Computed values

* Hf-Pd-Hg compound HfPdHg2 in P4/mmm: TPSS (remark: doubtful) Fermi-surface average of v_F 4.483 10⁵ m/s
* TiAu2 in I4/mmm, +1.5% biaxial strain in the (110) plane: AM05 Fermi-surface average of v_F 1.918 10⁵ m/s
* Cd-Ga compound CdGa3 in Cmmm, uniaxial [010] strain of -2%: DFT (r2SCAN) (remark: doubtful) Fermi-surface average of v_F 12.65 10⁵ m/s, energy relative to the unstrained structure 1.289 meV atom⁻¹
* B2 IrAl in Pm-3m: SCAN+rVV10 (remark: doubtful) Fermi-surface average of v_F 4.415 10⁵ m/s
* tetragonal CsO2, (001) plane strained biaxially by +2.4%: DFT-PBEsol Fermi-surface average of v_F 0.985 10⁵ m/s, energy relative to the unstrained structure 3.145 meV atom⁻¹, avg. in-plane stress (+ = tension) 1.141 GPa
* CsCl-type YbIn: DFT (r2SCAN) (remark: doubtful) Fermi-surface average of v_F 2.007 10⁵ m/s
* manganese telluride (MnTe) in P6_3/mmc, (0001) plane strained biaxially by +1%: DFT-PBEsol Fermi-surface average of v_F 3.074 10⁵ m/s, maximum spin magnetic moment on a single atom 3.776 μB, energy relative to the unstrained structure 0.852 meV atom⁻¹, avg. in-plane stress (+ = tension) 0.719 GPa; vs measured: unstrained MnTe (NiAs type, P63/mmc): ordered moment = 5 μB (for Mn)
* Mo-Ir compound MoIr2 in P6/mmm, in the MoNi2 lattice: DFT (LDA) (remark: doubtful) Fermi-surface average of v_F 6.794 10⁵ m/s
* yttrium arsenide (YAs) in Pm-3m, in the YSb lattice: DFT (r2SCAN) (remark: doubtful) Fermi-surface average of v_F 4.190 10⁵ m/s
* Tl2Se in P-3m1, on the lattice of In2Se: r²SCAN+rVV10 (remark: doubtful) Fermi-surface average of v_F 8.129 10⁵ m/s
* Zn-Al compound Zn2Al in Immm: DFT-PBEsol (remark: doubtful) Fermi-surface average of v_F 12.79 10⁵ m/s
* palladium telluride (PdTe2) in P-3m1, +0.75% [0001]/[1-100] shear strain: DFT-PBEsol (remark: doubtful) Fermi-surface average of v_F 6.361 10⁵ m/s